DFT results

| Formula | Symmetry | Functional | Result |
|---|---|---|---|
| Be$_{7}$Si$_{2}$O$_{11}$ | Pna2$_{1}$, No. 33 | r2SCAN | volume 8 Å³/atom |
| MgTi(BO3)2 | R-3 | r²SCAN+U | energy of formation -3.0 eV/atom |